We ran HISS on the MgAc2O4 (100) surface [No. 139] (t_film = 5.9 Å) (remark: doubtful: it includes the strain energy of another functional's geometry) and found that its surface formation energy is 1.40 J/m^2. We ran DFT (r2SCAN) on the Cd2SSe (100) surface [No. 59] (t_film = 5.8 Å) and found that its surface formation energy is 0.81 J/m^2. When the (001) surface of SrPS4 [P-1] (14.9 Å film) is calculated with r2SCAN+rVV10, the surface formation energy is 0.34 J/m^2. We ran BEEF-vdW on the CaY5Se6 (010) surface [No. 12] (t_film = 18.1 Å) (remark: doubtful: it includes the strain energy of another functional's geometry) and found that its surface formation energy is 0.92 J/m^2. When the MgCd4Se2Te3 (11-20) surface [No. 160] (t_film = 6.7 Å) is calculated with DFT (PBEsol), the surface formation energy is 0.32 J/m^2. We ran hybrid DFT (HSE06) on the MgLa2MnO6 (11-20) surface [No. 148] (t_film = 5.5 Å) and found that its surface formation energy is 1.15 J/m^2. We ran DFT (r2SCAN) on the Co2Pt2Ni3 (11-20) surface [No. 160] (t_film = 6.5 Å) and found that its surface formation energy is 2.09 J/m^2. When the Ti6MnP2 (10-10) surface [No. 189] (t_film = 17.6 Å) is calculated with DFT (PBEsol), the surface formation energy is 2.02 J/m^2. When the (11-20) surface of YHfP2 [R-3m] (5.7 Å film) is calculated with DFT (r2SCAN), the surface formation energy is 1.67 J/m^2. We ran DFT (r2SCAN) on the (110) surface of Ti2CrCo [Fm-3m] (6.3 Å film) (remark: doubtful) and found that its surface formation energy is 2.00 J/m^2. When the IrCu8 (110) surface [No. 139] (t_film = 10.8 Å) is calculated with DFT (r2SCAN), the surface formation energy is 1.72 J/m^2. When the lanthanum lutetium oxide (11-20) surface [No. 194] (t_film = 7.6 Å) is calculated with WC (remark: doubtful: it includes the strain energy of another functional's geometry), the surface formation energy is 1.19 J/m^2. When the Ni4CuSe8 (001) surface [No. 216] (t_film = 9.9 Å) is calculated with r2SCAN+rVV10, the surface formation energy is 0.50 J/m^2. We ran optPBE-vdW on the (110) surface of Mg2NiCu [Fm-3m] (6.5 Å film) and found that its surface formation energy is 1.15 J/m^2. When the RhCu5 (10-10) surface [No. 155] (t_film = 6.4 Å) is calculated with DFT (r2SCAN), the surface formation energy is 1.94 J/m^2. When the CaMg2Cu2 (100) surface [No. 139] (t_film = 6.2 Å) is calculated with PET-MAD-S 1.6 (machine-learned potential), the surface formation energy is 0.93 J/m^2.